First-principles data

r²SCAN predicts that Y2MnAgC [P4/mmm] has an Y 4d partial density of states at the Fermi level per eV per Y atom of 0.49, a Mn 3d partial density of states at the Fermi level per eV per Mn atom of 0.19, an Ag 4d partial density of states at the Fermi level per eV per Ag atom of 0.037 and a C 2p partial density of states at the Fermi level per eV per C atom of 0.053. r²SCAN gives intermetallic Mn₅Co₆Al [#65] a Mn 3d partial density of states at the Fermi level per eV per Mn atom of 0.57, a Co 3d partial density of states at the Fermi level per eV per Co atom of 0.55 and an Al 3p partial density of states at the Fermi level per eV per Al atom of 0.15.